First-principles data

At the r2SCAN+U level, W₃Sc₇O₂₀ [No. 13] shows a volume of 11.7 Å³/atom.

At the r²SCAN level, AuMnS₂ [No. 187] shows a volume of 19.2 Å³/atom.